{"formula": "ZrAl3", "sg": "I4/mmm", "case": "D0_23 structure", "xc": "RPBE on rescaled r2SCAN geometries", "bulk density of states at the Fermi energy [states/(eV atom)]": 0.261}
{"formula": "AlOs", "sg": "Pm-3m", "xc": "r2SCAN", "bulk density of states at the Fermi energy [states/(eV atom)]": 0.623}
{"formula": "Ni", "sg": "Fm-3m", "xc": "PBEsol", "bulk density of states at the Fermi energy [states/(eV atom)]": 1.67}